r2SCAN+rVV10 with HSE06 band edges predicts that Bi2O2Te(112) on top of Si2N2O(100) has a conduction band offset of Bi2O2Te with respect to Si2N2O of -3.61 eV.
r2SCAN with hybrid band edges predicts that amorphous Ba0.6Ca0.4O1 on GaN (remark: a learned potential made the glass; this method failed a lab check: barrier for electrons) has a conduction band discontinuity (Ba0.6Ca0.4O1 relative to GaN) of 1.625 eV.
r2SCAN+U+rVV10 gives Ti3AtCl7 (P1) a principal component of the electric field gradient at the astatine site of 27.6 ×10²¹ V/m² and an astatine electric field gradient (EFG) asymmetry parameter of 0.50.
GW (G0W0 from r2SCAN) gives NbRuSb half-Heusler a theoretical SOC-corrected band gap of 0.64 eV.
r²SCAN predicts that ordered HfCoIrGa0.5Al0.5 (P-4m2, #115) has an unsigned quadrupole coupling constant (QCC) of Ir of 29.6 MHz and a highest NQR transition frequency for Ir of 14.8 MHz.
r2SCAN+U predicts that Bi2MnTeO8 (C2/m, #12) has an average volume of bismuth atoms by Bader partitioning of 16.3 Å^3, an average volume of manganese atoms by Bader partitioning of 9.8 Å^3, an average volume of tellurium atoms by Bader partitioning of 8.9 Å^3 and an average volume of oxygen atoms by Bader partitioning of 14.0 Å^3.
r2SCAN+SOC predicts that CaBe2Ge2-type ThCo2P2 has an orbital moment per Th atom (M ∥ c) of -0.017 μB and a μ_orb of Th (spins ∥ a) of -0.016 μB.
r2SCAN+U predicts that La3Np2O10 (P-1, #2) has a distance to the convex hull of 15 meV/atom.
r²SCAN predicts that Tc2Ru5Ir (Amm2) has a principal component of the electric field gradient at the iridium site of -4.86 ×10²¹ V/m², an iridium electric field gradient (EFG) asymmetry parameter of 0.16, an unsigned quadrupole coupling constant (QCC) of Ir of 96.0 MHz and a highest NQR transition frequency for Ir of 48.2 MHz.
r2SCAN+rVV10 with HSE06 band edges predicts that I41/amd In2S3(001) on Pm-3m CsPbCl3(100) (remark: this method missed its lab check) has a conduction band offset of In2S3 with respect to CsPbCl3 of -0.36 eV.
r²SCAN gives ordered ZnGe0.5Si0.5As2 (I-4, #82) a hole-polaron mass m_pol of 0.32 m₀.
r2SCAN+SOC predicts that MgHf5Co6 (Immm, #71) has an orbital moment per Mg atom (M ∥ c) of -0.002 μB and a Mg orbital moment for magnetization along the b axis of -0.002 μB.